Computed values

With DD-RSH-CAM, we obtain for a Cl-for-O substitution in PdSeO3 in #11 (Wyckoff 4f, x = 0.3, y = 0.54, z = 0.29) (remark: further charges may be stable) a charge-state transition level (1+/0) referenced to the VBM of 2.20 eV and a charge-state transition level (1+/0) under the CBM of 2.29 eV.
With HSE06 hybrid DFT, we obtain for a K-for-Cs substitution in Cs3ZnH5 in #140 (8h position, fractional coordinates 0.18, 0.68, 0) a charge-state transition level (2+/0) referenced to the VBM of 0.96 eV and a charge-state transition level (2+/0) under the CBM of 2.75 eV.